DFT results

formula  space group  system  method  DOS within ~0.4 eV of EF [states/eV per atom]
trigonal Hf2SnPtSe8 (hafnium tin platinum selenide)  P3m1  constrained to the Hf2SnPtS8 lattice  EV93  0.127